DFT results

| Crystal | Case | Functional | Remark | Internuclear distance of the scissile Ga–Sb bond to the leaving group [angstrom] | Magnitude of the imaginary wavenumber [1/cm] |
|---|---|---|---|---|---|
| TS3 (GaCl2(H2O)-SbH2 + HBr, Ga–Sb cleavage path, GaSb cluster model, aq.) | 3 further explicit waters, etchant at 1 mol/L, its parts already together, a path on which the metal first binds the new group; at this point: Ga-Sb breaks | B3LYP-D4/C-PCM | the vibrations don't confirm a saddle | 3.298 | 26 |